Simulation summary

At the transition-state theory on HSE06-D3(BJ)//r²SCAN+rVV10 level, the reaction N-H* + Hf(NMe2)4 → N-Hf(NMe2)3* + HNMe2 (Hf(NMe2)4 = tetrakis(dimethylamido)hafnium) at a full inhibitor layer of butyltrihydroxysilane (bound by Si(nBu)(OH)3 + NH2* → SiC4H11O3* + NH3; 3.4 per nm²) on amorphous Si3N4 with 4.3 NH2 and 4.3 NH per nm² (1.16 nm² cell, gas at 10 Pa) (remark: not checked against measurements; from a constrained structure, not a true saddle; its edge-sharing tetrahedra may be unusually reactive; one patch of a glass that a learned potential made; the slab has a lower form; with estimated vibrations) shows a common logarithm of the forward reaction rate coefficient (per second, from the adsorbed state) at 250 °C of -59.7.
At the ωB97M-V//ωB97X-D3(BJ) level, the gas-phase dissociative ionization e⁻ + Sb(OEt)2 → Sb(OEt)⁺ + OEt + 2 e⁻ (remark: not checked against measurements; a structure keeps a stray imaginary mode) shows an E$_{th}$ (thermochemical, 0 K) of 10.35 eV.
At the LAK with a full core hole on r²SCAN geometries level, an O atom (neighbours Zn at 1.98 Å (which has 4 O), Zn at 1.99 Å (4 O), In at 2.12 Å (6 O), In at 2.38 Å (6 O)) in amorphous In-Zn-O with In:Zn = 1:1 (undefected host, quenched structure no. 3, broadening width 1 eV, energies corrected to reproduce the experimental peak in ZnO) (remark: not checked against measurements; a learned potential made the glass) shows an O K-edge absorption intensity at the top of peak 1 of 2 (as a cross section) of 1.23 Mb and an O K-edge XAS intensity at the top of peak 2 of 2 (as a cross section) of 0.70 Mb.
At the B3LYP-D4/C-PCM level, the first transition state in the aqueous cleavage of the Si-N bond of Si(NHSiH3)2(OH)-NHSiH3 (a cluster model of silicon nitride) by HF with HCl (3 further explicit waters, etchant at 1 mol/L, its parts already together, associative path; at this point: Si-F forms and 2 H transfers) shows a Si–N distance to the leaving group of 1.700 Å, an imaginary frequency (absolute value) of 65 1/cm, a silicon–fluorine separation along the forming bond of 2.451 Å and a bond angle between the attacking and departing groups of 77 deg.
According to ωB97M-V//ωB97X-D3(BJ), the gas-phase ion-pair formation e⁻ + Ga(OiPr) → Ga⁺ + OiPr⁻ + e⁻ (remark: not checked against measurements) has an E$_{th}$ (thermochemical, 0 K) of 8.29 eV.
At the RPBE on r²SCAN+rVV10 geometries level, one Y atom on substrate-free monolayer 1H-MoS$_2$ with one vacant Mo site (remark: not checked against measurements; a trap on the path costs more to leave; leaving the opening costs more) shows a penetration barrier through the sheet from the landing site of 0.14 eV.
According to rev-vdW-DF2//r²SCAN+rVV10, the removal of one surface atom as SiF(g) on Si(111) with top-site H termination (one H per top Si atom) and 2.6 F per nm² substituted for H (surface unit cell of 1.15 nm²) (remark: not checked against measurements; an upper bound) has a removal energy at the easiest site found, with any ligands taken from the surface of 5.66 eV.
At the rev-vdW-DF2 level, AlH$_3$Br on Mo(110) (remark: a bond is so stretched that an adsorbate may be little more than its pieces; some starts fell apart, so it may be short-lived) shows a shortest Al-Mo distance (adsorbate Al, surface Mo) of 2.62 Å, a shortest Br-Mo distance (adsorbate Br, surface Mo) of 2.69 Å, a shortest H-Mo distance (adsorbate H, surface Mo) of 1.84 Å, an intramolecular Al–Br bond length of the adsorbed species of 2.81 Å and a longest intra-adsorbate Al-H bond length of 1.85 Å.
According to r²SCAN+rVV10, the reaction Hf(NMe2)4 → C8H23HfN4* + H* (by C-H scission; Hf(NMe2)4 = tetrakis(dimethylamido)hafnium) at a full inhibitor layer of iodoethane (bound by EtI → C2H5* + I*; 2.7 per nm²) on clean Cu(111) surface (1.48 nm² surface unit cell) (remark: the inhibitors move aside, over an unknown barrier) has a QTAIM charge of the reacting C atom at the transition state of 0.56 e and a QTAIM charge of the reacting H atom at the transition state of -0.25 e.
According to LDA, the tetragonal (P42/nmc) phase of HfO$_2$ doped with Er on 6.25% of cation sites, with 1.56% of the O sites vacant for charge compensation (Hf$_{30}$Er$_2$O$_{63}$ SQS supercell, one configuration, matched to the polar phase's (001) plane at 0% biaxial strain, own lowest-energy orientation) (remark: not checked against measurements; the tetragonal cell is distorted, and is tetragonal only on average) has an average high-frequency dielectric constant ε$_∞$ of 5.10.
According to r²SCAN-D4//ωB97X-D3(BJ), the gas-phase electron-impact dissociative ionization SiCl$_3$(OAc) + e⁻ → Cl⁺ + SiCl$_2$(OAc) + 2e⁻ (remark: not checked against measurements) has an E$_{th}$ (thermochemical, 0 K) of 17.65 eV.
At the a mean-field microkinetic model on RPBE//rev-vdW-DF2 (worse than guessing on published processes) level, thermal ALD of RuAl on Al-terminated RuAl(100) from Ru(C6H6)(chd), then Al(N(CH3)2)3, then H2 (doses: 10 Pa for 2 s then 100 Pa for 10 s then 100 Pa for 10 s, with 5 s purges, chd: 1,3-cyclohexadiene) (remark: this model missed its lab check; growth from the precursor alone may be false; the model has no sink for the precursor's carbon, so any that stays limits growth; some by-products' volatility is assumed; no growth of RuAl, with solid C favoured; that may be false, as this functional puts deposition too far uphill) shows a net Al gain per ALD cycle at a substrate temperature of 100 °C of 0.00 atoms/nm² and a net Ru gain per ALD cycle at a substrate temperature of 100 °C of 0.00 atoms/nm².
At the BEEF-vdW on rev-vdW-DF2 geometries level, an ordered monolayer of the phosphonic acid C18H39O3P (R-PO(OH)2 → RPO3* + H2, R = octadecyl) on bare TiN(100) (3.74 molecules per nm², 1 per cell) (remark: not checked against measurements) shows a SAM formation energy per molecule vs the unfunctionalized surface and gas-phase precursor (negative if exothermic) of -3.54 eV and a bare-surface work function Φ$_0$ of 3.15 eV.
According to HSE06 ΔSCF, a Si atom (bonded to 4 N at 1.72 to 1.79 Å; 1.4 Å into the amorphous Si3N4 from the interface) in a stack of SiO2 on Si3N4 (remark: atoms' shifts narrowly missed their lab check; one small model of the interface; the frozen core made Si's shifts 12% too large in test molecules) has a Si 2p binding energy shift relative to the average inside the amorphous Si$_3$N$_4$ of 0.55 eV.
At the r²SCAN level, 1/2[1$\bar{1}$1](110) slip in CoAl (Pm$\bar{3}$m) (3% out-of-plane compression, with work against the resulting constant stress counted in the energy) shows a Burgers vector magnitude of the slip of 2.445 Å.
According to r²SCAN+rVV10, wurtzite AlN with Yb on 16.7% of the cation sites (stress-free, one quasi-random Al40Yb8N48 cell, single domain) (remark: not checked against measurements) has a second-order elastic constant C11 of 330 GPa, a second-order elastic constant C12 of 142 GPa, a second-order elastic constant C13 of 122 GPa, a second-order elastic constant C33 of 289 GPa and a second-order elastic constant C44 of 102 GPa.
According to CCSD(T)//ωB97X-D3(BJ), the gas-phase dissociative ionization e⁻ + CoOI2 → CoOI + I⁺ + 2 e⁻ (remark: not checked against measurements; includes a large, rough spin-orbit shift; a ground state's spin is unsure) has an E$_{th}$ (thermochemical, 0 K) of 10.80 eV.
At the PBEsol ΔSCF on r²SCAN+rVV10 geometries level, an O atom (bonded to Mo, and to Ir of the surface) of intact adsorbed MoO2Cl2 on Ir(111) slab with a p(2×2) array of O adatoms in threefold fcc positions (¼ monolayer) (at a coverage of 0.98/nm²) (remark: its lab check passed, but had no case like this; a bond of the surface opens) shows an E$_B$(O 1s) (E$_F$ = 0, calibrated to one experimental line) of 530.02 eV.
At the RPBE + harmonic transition-state theory on rescaled r²SCAN geometries and vibrations level, one additional Cl atom incorporated in an amorphous WN matrix (over-barrier hopping only, averaged over simulation cells) (remark: not checked against measurements; a most stable site has a host atom moved to another place, and a lower one may have been missed; the glass itself settled at a site, which makes this unsure; leaves out a cell with no converged saddle; for H in metallic glasses such barriers are mostly above the measured ones; a learned potential made the glass; may be off by several orders of magnitude) shows a base-10 logarithm of the diffusivity in m²/s at 25 °C of -77.6, a base-10 logarithm of the diffusivity in m²/s at 100 °C of -63.4 and a base-10 logarithm of the diffusivity in m²/s at 400 °C of -38.1.
According to PBEsol on r²SCAN+rVV10 geometries, rutile TiO$_2$ with 1 Ti replaced by Sc and 1 by Sb in a supercell of 8 formula units (most stable configuration found, fully relaxed, C2/m symmetry, ideal rutile axes, a ≤ b) (remark: this method missed its lab check) has a clamped-ion permittivity ε$_∞$,a of 6.32, an ε$_∞$ along b of 6.32 and an ε$_∞$ (E ∥ c) of 7.22.
According to ωB97M-V/C-PCM//B3LYP-D4 with no outer waters, the complex formation equilibrium [Fe(H$_2$O)$_6$]³⁺ + C$_4$H$_4$O$_5$²⁻ ⇄ [Fe(C$_4$H$_4$O$_5$)(H$_2$O)$_4$]⁺ + 2 H$_2$O in aqueous medium (ligand, in any protonation state: L-malate) (remark: the same calculation in ωB97M-V/SMD missed its lab check) has a lg K for complex formation at 25 °C of 42.6.
According to r²SCAN-D4//ωB97X-D3(BJ), the gas-phase dissociative electron attachment e⁻ + NbO(OMe) → Nb(OMe) + O⁻ (remark: not checked against measurements) has an E$_{th}$ (thermochemical, 0 K) of 6.04 eV.
According to r²SCAN+rVV10, P21/c ZrO$_2$ with 6.25% of the cations replaced by Ga, charge-balanced by O vacancies at 1.56% site concentration (Zr$_{30}$Ga$_2$O$_{63}$ SQS supercell, one configuration, matched to the polar phase's (001) plane at +3% biaxial strain, own lowest-energy orientation) (remark: not checked against measurements) has a ⟨ε^S⟩, static relative permittivity of 19.7, a clamped out-of-plane static permittivity, with the long and twofold axes both in the film plane of 21.6, an average high-frequency dielectric constant ε$_∞$ of 4.79, a smallest principal component of the clamped static dielectric tensor of 16.8, an intermediate principal static dielectric constant at constant strain of 20.4 and a maximum principal value of the clamped static dielectric tensor (constant strain) of 22.0.
According to HSE06 ΔSCF on r²SCAN+rVV10 geometries, a Si atom (in a molecule with no bond to the surface; bonded to 4 O) of intact adsorbed Si(OEt)4 on amorphous SiO$_2$ bearing 4.1 OH groups per square nanometer (at a coverage of 0.69/nm²) (remark: not checked against measurements; one small patch, and a learned potential made the glass; the surface is metastable, as it has a lower form) has a core-level Si 2p3/2 binding-energy shift (relative to Si bonded to 4 O in gaseous Si(OEt)4) of 0.49 eV.
According to RPBE on rescaled rev-vdW-DF2 geometries, a single zirconium atom substituted into the rhodium lattice 2.2 Å beneath the (111) face (remark: the same calculation in rev-vdW-DF2 missed its lab check on pure metals) has a substitution energy of Zr for Rh relative to bulk Zr and bulk Rh of -2.65 eV and an impurity segregation energy, E(this site) − E(same site type 4.3 Å deep) of -0.56 eV.
At the optB86b-vdW level, 2L PtS$_2$ with antiparallel AbC-AcB stacking order (sites labeled bottom to top, uppercase for anions and lowercase for cations) (remark: not checked against measurements) shows a Δφ (electrostatic potential in vacuum, above minus below) of 102.6 mV, a rigid-layer shear mode frequency of 20.1 1/cm, a LB mode frequency (rigid-layer approximation) of 30.1 1/cm and a change in average atomic-site electrostatic potential from the bottom layer to the top layer of 95.2 mV.
At the LAK on r²SCAN geometries level, an O atom (bonded to 1 In, 1 Ga and 1 Zn; 3.64 Å from the defect) at an O vacancy holding one H (charge -1; as H on metal; the missing O was bonded to 1 In and 2 Ga; nearest metals In at 1.6 Å, Ga at 1.7 Å, Ga at 2.0 Å, Zn at 3.4 Å and In at 3.8 Å) in amorphous In-Ga-Zn-O (In:Ga:Zn = 1:2:1) (remark: such values missed their lab check; a learned potential made the glass; metals trap two of the electrons, and in HSE06 such forms are almost never as stable as charge +1) shows a ¹⁷O C_Q of -3.72 MHz.
At the HSE06 ΔSCF on r²SCAN+rVV10 geometries level, an O atom (bonded to 2 O) of intact adsorbed O3 on H/Si$_{0.5}$Ge$_{0.5}$(100)-(2×1) with two H per dimer, one on each atom (at a coverage of 0.82/nm²) (remark: not checked against measurements; one random arrangement of the alloy; at best metastable, as a reacted form is lower; a bond of the surface opens; less sure, as electrons probably drifted into a level that the hole pulls down) shows a core-level O 1s binding-energy shift (relative to O bonded to 2 O in gaseous O3) of -8.91 eV.
According to dielectric-dependent range-separated hybrid r²SCAN, Cu on Mo's site in free-standing monolayer 2H-MoTe2 (remark: the defect holds the carrier little better than the perfect sheet does; such values missed their lab check) has a charge-state transition level (-/2-) referenced to the VBM of 1.70 eV, a charge-state transition level (-/2-) under the CBM of 0.20 eV and an ε(-1/-2) vs. vacuum of -3.70 eV.
According to r²SCAN, carbon at the coincidence-lattice interface of molybdenum (110) with the aluminum-terminated (0001) face of α-phase Al$_2$O$_3$ (most stable interstitial site, one solute atom per 0.77 nm², matched at 11:4 surface cells, rotated by 7.1°, Al$_2$O$_3$ strained by 2.4% and -3.9%) (remark: not checked against measurements; an idealized interface, with no sites tried inside the Al2O3; the cell's two interfaces act on each other across the thin layer) has a ΔE$_{seg}$ from a bulk Mo interstitial site (negative = attractive) of -2.00 eV.
According to B2GP-PLYP-D3(BJ)//ωB97X-D3(BJ), the gas-phase dissociative ionization e⁻ + InEt2(hmds) → InEt2 + hmds⁺ (rearranged) + 2 e⁻ (hmds: bis(trimethylsilyl)amido) (remark: not checked against measurements) has an E$_{th}$ (thermochemical, 0 K) of 9.35 eV.
According to optB88-vdW//rev-vdW-DF2, SiF$_3$N(CH$_3$)$_2$* on Co/Si-terminated CoSi(100) (remark: the same calculation in rev-vdW-DF2 missed its lab check) has an adsorption energy ΔE$_{ads}$ (exothermic negative) of -0.99 eV and an E$_f$ vs. CH$_4$(g), NH$_3$(g), SiH$_4$(g), HF(g) and H$_2$(g) of -3.78 eV.